Formula & experiment & Functional & Remark & Result \\
\hline
VN on GaAs(110) & - & r2SCAN with HSE06 band edges & this method failed a lab check: a barrier's change between two contacts on one III–V crystal; this method failed a lab check: a barrier's change between two nitrides or other such compounds on Si or Ge & E$_{c}$ − E$_{F}$ at the interface 0.675 eV; E$_{F}$ − E$_{v}$ at the interface 0.550 eV \\
Fm-3m ErAs(100) on P42/mnm V8N(100), fit 2 & - & r2SCAN+rVV10 & - & work of separation W$_{sep}$ 2.79 J/m²; smallest cross-interface atomic separation 2.43 Å; work function of ErAs minus that of V$_{8}$N -0.762 eV \\
TiN (001) on top of VN (001) (rock salt type) & - & r2SCAN+rVV10 & - & work of separation W$_{sep}$ 1.34 J/m²; work of adhesion (capped at twice the metal surface energy) 1.34 J/m²; contact angle 105 °; interface spacing 2.54 Å \\
Pt2Ge on GaAs(001) & - & r²SCAN & - & interface energy per unit area 0.561 J/m² \\
orthorhombic LaFeO$_{3}$ (100) with a face-centered cubic Ag (110) overlayer & - & r2SCAN+rVV10 with HSE06 band edges & this method failed a lab check: a barrier's change between two metals on one substrate & E$_{c}$ − E$_{F}$ at the interface 1.07 eV; E$_{F}$ − E$_{v}$ at the interface 2.59 eV \\
hexagonal InN (10-10) covered by cubic SrPd$_{2}$ (100) & - & r2SCAN+rVV10 & this method failed a lab check: work of separation & work of separation W$_{sep}$ 2.32 J/m² \\
cubic GaAs (100) covered by cubic PbTiO$_{3}$ (100), fit 2 & - & r2SCAN+rVV10 & - & work of separation W$_{sep}$ 1.25 J/m²; smallest cross-interface atomic separation 1.88 Å; interfacial dipole -0.448 eV \\
cubic SrMg (100) covered by body-centered tetragonal In (001) & - & r2SCAN+rVV10 & - & work of separation W$_{sep}$ 1.49 J/m²; smallest cross-interface atomic separation 2.85 Å; work function of In minus that of SrMg 0.670 eV \\
Ho on a BeTe (110) substrate & - & r²SCAN & - & interface energy per unit area -2.17 J/m² \\
fcc Ni (100) covered by tetragonal Hf$_{3}$Si$_{2}$ (100) & - & r2SCAN+rVV10 & - & work of separation W$_{sep}$ 4.72 J/m²; smallest cross-interface atomic separation 2.25 Å; work function of Hf$_{3}$Si$_{2}$ minus that of Ni -0.834 eV \\
enargite-type Cu$_{3}$PSe$_{4}$ (010) with a hexagonal WN (0001) overlayer & - & r2SCAN+rVV10 with HSE06 band edges & this method failed a lab check: a barrier's change between two metals on one substrate & E$_{c}$ − E$_{F}$ at the interface 0.439 eV; E$_{F}$ − E$_{v}$ at the interface 0.633 eV \\
hexagonal Si$_{3}$N$_{4}$ (0001) on a trigonal MgCl$_{2}$ (0001) substrate & - & r2SCAN+rVV10 with HSE06 band edges & - & VBM of Si$_{3}$N$_{4}$ relative to MgCl$_{2}$ 2.91 eV; CBM of Si$_{3}$N$_{4}$ relative to MgCl$_{2}$ 1.70 eV \\
hexagonal BN (0001) covered by scheelite-type CaZnF$_{4}$ (101) & - & r2SCAN+rVV10 & - & work of separation W$_{sep}$ 0.306 J/m²; smallest cross-interface atomic separation 2.39 Å; interfacial dipole 0.800 eV \\
Fm-3m HfO2(111) on P63mc GaN(0001)B, fit 3 & the interface of GaN with HfO2: valence band offset = 0.3 eV (in size), conduction band offset = 1.5 eV (HfO2's edge is the higher, ALD film, XPS) & r2SCAN+rVV10 with HSE06 band edges & - & VBM of HfO$_{2}$ relative to GaN -0.708 eV; CBM of HfO$_{2}$ relative to GaN 1.52 eV \\
rhombohedral LiRhO$_{2}$ (10-14) on a tetragonal InGaAs$_{2}$ (001) [zincblende (100)] substrate & - & r2SCAN+rVV10 with HSE06 band edges & - & VBM of LiRhO$_{2}$ relative to InGaAs$_{2}$ -1.32 eV; CBM of LiRhO$_{2}$ relative to InGaAs$_{2}$ 1.50 eV \\
orthorhombic BaH$_{2}$ (011) covered by trigonal BaMg$_{2}$As$_{2}$ (10-11) & - & r2SCAN+rVV10 & - & work of separation W$_{sep}$ 0.706 J/m²; smallest cross-interface atomic separation 1.92 Å; interfacial dipole 0.598 eV \\